Simulation summary

Co₂MnMoO₈ (C2/m, No. 12); PBE+U; volume per atom 12.3 Å³/atom
VC (Fm-3m), on the lattice of NbC; DFT-PBEsol; near-Fermi-level density of states (DOS, window half-width ≈ 0.2 eV) 0.776 states/eV per atom; average Fermi velocity 3.668 10⁵ m/s; highest spin moment of any atom 0.001 Bohr magnetons
ZrPtS₄, sheet, +1.6% uniaxial strain along a shortest lattice vector; revPBE; electron affinity 5.19 eV
LiBiHf2O6 (I-42m), at 16 GPa; DFT-PBEsol (remark: doubtful); m_h* (harmonic average over directions) 0.922 mₑ
CSi2O6 (C2); RPBE; m_h* (harmonic average over directions) 2.784 mₑ
LiFeS₂ (C2/m, No. 12); DFT-PBEsol; volume per atom 13.8 Å³/atom
Sn2SiGe3 (Cm), +1% uniaxial strain along [010]; DFT (r2SCAN); a 15.62 Å; b-axis lattice constant 4.211 Å; cell length c 9.953 Å; D_calc 5.105 g/cm³; average nearest-neighbor distance 2.506 Å; smallest first-neighbour distance of germanium 2.387 Å
Cd₂SnZnO₄ (P4mm, No. 99); r2SCAN+D3(BJ); ΔE_f -1.13 eV atom⁻¹
LaLuAl₂O₆ (Imm2, No. 44); DFT-PBEsol; ΔE_f -3.41 eV atom⁻¹
LiTl3Ga3Bi (P4mm); DFT-PBEsol (remark: doubtful); near-Fermi-level density of states (DOS, window half-width ≈ 0.2 eV) 0.264 states/eV per atom
Hf2TiNbN4 (Cmmm), +1% biaxial strain in the (001) plane, other dimensions held; DFT-PBE; near-Fermi-level density of states (DOS, window half-width ≈ 0.2 eV) 0.413 states/eV per atom
Ru₄Ge₃Sn (R3, No. 146), +1.6% biaxial strain in the (0001) plane; r2SCAN+rVV10 (remark: doubtful: the gap is so narrow that the bands may be crossed or inverted); theoretical lowest direct bandgap 0.197 eV
wurtzite AlN (P63mc); DFT-PBEsol; ΔE_f -1.52 eV atom⁻¹; vs experiment: formation enthalpy -80 kcal/mol (291 K)
ScInO₃ (R3c, No. 161), -1.5% biaxial strain in the (10-10) plane; DFT-PBEsol; electron band mass 0.39 mₑ
Ti₃Hf₂C₂N₃ (R3m, No. 160); DFT (r2SCAN); near-Fermi-level density of states (DOS, window half-width ≈ 0.2 eV) 0.259 states/eV per atom
Ti₂S₂Se, sheet; DFT (r2SCAN); work function φ 4.62 eV
WMo₃Se₃Te₅ (P3m1, No. 156); DFT (LDA) (remark: doubtful); m_h* (harmonic average over directions) 2.358 mₑ
In4Ga2Sb3As3 (P-4m2), +3% uniaxial strain along [110]; DFT-PBE; volume per atom 31.2 Å³/atom
FePt2 (I4/mmm); DFT (r2SCAN); near-Fermi-level density of states (DOS, window half-width ≈ 0.2 eV) 0.568 states/eV per atom; average Fermi velocity 6.164 10⁵ m/s; spin polarisation of the electronic states near the Fermi level -42.21 %; highest spin moment of any atom 3.334 Bohr magnetons
SnSi₅C₆ (P3m1, No. 156), -2.4% biaxial strain in the (0001) plane; DFT-PBEsol; theoretical electronic band gap 0.38 eV
Hf₄Co₇Ge₆ (Im3̄m, No. 229), -1.5% biaxial strain in the (001) plane; DFT-PBE; volume per atom 13.9 Å³/atom
WNb₂ (P3̄m1, No. 164), +1% biaxial strain in the (0001) plane, other dimensions held; DFT-PBE; average nearest-neighbor distance 2.832 Å; smallest first-neighbour distance of niobium 2.832 Å; maximum first-shell Nb–neighbour separation r_max 2.844 Å
HfAgSn (P6̄2m, No. 189); DFT-PBEsol; volume per atom 20.1 Å³/atom
SrCo₂O₃ (Cmmm, No. 65), spins ferromagnetic; DFT-PBEsol; near-Fermi-level density of states (DOS, window half-width ≈ 0.4 eV) 0.852 states/eV per atom; spin polarisation of the electronic states near the Fermi level -68.42 %; highest spin moment of any atom 1.508 Bohr magnetons